DFT results

r2SCAN run on Ca3AlSi3 (C2/m) finished: imaginary part of the interband dielectric function at 0.5 eV = 31, imaginary part of the interband dielectric function at 0.75 eV = 30, imaginary part of the interband dielectric function at 1 eV = 20, imaginary part of the interband dielectric function at 1.25 eV = 14, imaginary part of the interband dielectric function at 1.5 eV = 12, imaginary part of the interband dielectric function at 2 eV = 14
r2SCAN run on TaPd8Al2 (Immm) finished: B0 = 181 GPa
r2SCAN+rVV10 run on K2PbSnTe4 (I-42m) finished: mh (∥ ab) = 1.2 m_e, c-axis hole effective mass = 0.23 m_e
r2SCAN run on Nb2Mn (I4/mmm) finished: B0 = 209 GPa
r2SCAN run on Y2Co2Te (P63/mmc) finished: reflectance (λ = 450 nm) = 42 %, reflectance (λ = 550 nm) = 45 %, reflectance (λ = 633 nm) = 43 %, reflectance (λ = 650 nm) = 42 %
HSE06 run on CsLi2Br3 (Immm) finished: calculated min. direct gap = 5.61 eV, calculated electronic band gap Eg with SOC included = 5.53 eV
r2SCAN run on Ba2RhIrN2 (Pmmm) finished: 400–700 nm absorption cross section per volume of a sphere in water in the small-particle limit = 28 μm²/μm³, 700–1350 nm absorption cross section per volume of a sphere in water in the small-particle limit = 6.1 μm²/μm³
r2SCAN run on V2WMoC3 (Cm) finished: stiffness coefficient c46 = 2.1 GPa
r2SCAN run on TiSnF6 (C2/m) finished: calculated VBM–CBM gap = 2.70 eV
r2SCAN+U run on Eu2CrO3 (Immm) finished: E_f = -2.78 eV atom⁻¹
r2SCAN+rVV10 run on Pb2EuI6 (R-3m), Eu-151 Mossbauer data finished: Eu isomer shift relative to EuF3 = -13.1 mm/s, Eu quadrupole interaction eQV_zz = 0.77 mm/s, EFG tensor eigenvalue Vzz for Eu = 0.61 ×10²¹ V/m², asymmetry parameter of the electric field gradient at Eu = 0.00
HSE06 run on PbY2IrO8 (Cmmm) finished: maximum absolute site-projected moment within Ir spheres = 0.44 Bohr magnetons
r2SCAN run on Co2AlGe (P4/mmm) finished: per-atom electron population of the occupied Ge(4p) states = 2.9, EF-referenced center of mass of the occupied Ge 4p partial DOS = -5.26 eV
r2SCAN run on La4Pt2Bi (Cmcm) finished: calculated VBM–CBM gap = 0.00 eV
r2SCAN run on Sc2MgZrN (P4/mmm) finished: electronic density of states at the Fermi level N(EF) = 0.41 per eV per atom
r2SCAN+rVV10 run on Tl2Tb2HfS6 (C2/m) finished: average electron effective mass = 0.85 m_e